Calculated properties

formula; space group; system; method; remark; result
NbB (niobium monoboride); P2_1/m; -; DFT-r2SCAN; -; density of states within about 0.4 eV of the Fermi energy 0.234 states/eV per atom
Sn3Ge2Si7; Cm; -; DFT-PBEsol; -; "density of states within about 0.4 eV of the Fermi energy 0.131 states/eV per atom; GH 38.01 GPa; E_VRH 96.63 GPa; Hill-averaged Poisson ratio 0.271; Vickers hardness (empirical model) 5.739 GPa; longitudinal wave velocity of the polycrystalline aggregate 5.429 km/s"
W2OF8; C2/m; ε_biax = +2.4% in the (001) plane; DFT (LDA); -; "density of states within about 0.4 eV of the Fermi energy 0.492 states/eV per atom; strain energy 1.912 meV/atom; mean in-plane normal stress in the tension-positive convention 0.850 GPa"
HfZr2Pt3Zn3; Amm2; -; rSCAN; -; density of states within about 0.4 eV of the Fermi energy 0.591 states/eV per atom
HfTa5C6; P-3m1; -; WC; -; density of states within about 0.4 eV of the Fermi energy 0.298 states/eV per atom
AgGaSe2; Pmn21; on the lattice of InGaSe2; DFT-PBEsol; -; density of states within about 0.4 eV of the Fermi energy 0.389 states/eV per atom
MoNb2N3; P6_3/mmc; -; WC; -; density of states within about 0.4 eV of the Fermi energy 0.387 states/eV per atom
Ta2MoN3; P-62c; -; DFT-HSE06; -; "density of states within about 0.4 eV of the Fermi energy 0.271 states/eV per atom; GH 155.4 GPa; E_VRH 402.7 GPa; elastic tensor component C11 504.9 GPa; elastic tensor component C12 269.0 GPa; elastic tensor component C13 193.4 GPa"
LuTi2Co3; P4/mmm; -; r2SCAN+rVV10; -; "density of states within about 0.4 eV of the Fermi energy 0.429 states/eV per atom; spin polarisation of the electronic states near the Fermi level 60.38 %; largest on-site spin moment 1.310 μB"
ordered TaGe0.25Si1.75; P4mm; -; DFT-PBEsol; -; "density of states within about 0.4 eV of the Fermi energy 0.281 states/eV per atom; GH 151.0 GPa; E_VRH 357.8 GPa; elastic tensor component C11 429.0 GPa; elastic tensor component C12 4.82 GPa; elastic tensor component C13 107.4 GPa"
ordered Mg0.5Zn0.5Te; P-31m; -; LDA (VWN); -; density of states within about 0.4 eV of the Fermi energy 0.284 states/eV per atom
BaSc3Al8; P3m1; -; rev-vdW-DF2; -; density of states within about 0.4 eV of the Fermi energy 0.594 states/eV per atom
ZrMoS4; Pmmn; uniaxial [100] strain of +3.6%, laterally clamped; OFR2; -; density of states within about 0.4 eV of the Fermi energy 0.602 states/eV per atom
TiAl5; R-3c; -; DFT-HSE06; -; density of states within about 0.4 eV of the Fermi energy 0.478 states/eV per atom
Sc2TiIr3; P2/m; -; DFT-r2SCAN; -; "density of states within about 0.4 eV of the Fermi energy 0.515 states/eV per atom; maximum zone-centre vibrational frequency of the computational cell 300.7 cm^-1"
Zr2CN; P3m1; on the lattice of Ti2CN; DFT-r2SCAN; -; density of states within about 0.4 eV of the Fermi energy 0.195 states/eV per atom
Ba4Mg2CuAuSn4; Imm2; -; rev-vdW-DF2; -; density of states within about 0.4 eV of the Fermi energy 0.721 states/eV per atom
LiLaCoCu; C2; -; DFT-PBEsol; -; "density of states within about 0.4 eV of the Fermi energy 0.561 states/eV per atom; maximum zone-centre vibrational frequency of the computational cell 324.3 cm^-1"
K2AuCl4; P4/mmm; -; optB88-vdW; doubtful: a missing or small moment may come from starting with too little spin, or none; density of states within about 0.4 eV of the Fermi energy 0.332 states/eV per atom
TaRuN2; P321; -; r2SCAN+SOC; -; density of states within about 0.4 eV of the Fermi energy 0.503 states/eV per atom
IrRhPt10; C2/m; +3% biaxial strain in the (001) plane; HSE12; -; "density of states within about 0.4 eV of the Fermi energy 0.982 states/eV per atom; mean in-plane normal stress in the tension-positive convention 3.983 GPa"
HfIr2Ga; Fmmm; -; DFT-r2SCAN; -; density of states within about 0.4 eV of the Fermi energy 0.211 states/eV per atom
Nb11Cu; Immm; -; r2SCAN+rVV10; -; density of states within about 0.4 eV of the Fermi energy 1.082 states/eV per atom
ScIr3B2; P6/mmm; -; GAM; -; density of states within about 0.4 eV of the Fermi energy 0.294 states/eV per atom